{"compound": "Zn₄S₃Se", "space_group": "P3m1", "system": "(112̄0) in-plane biaxial strain of +1.5%", "method": "DFT (PBEsol)", "lattice strain perpendicular to the (112̄0) planes [%]": -1.190}
{"compound": "Sb₂Te₂Se", "system": "two-dimensional crystal", "method": "hybrid DFT (HSE06)", "theoretical VBM–CBM gap [eV]": 1.31}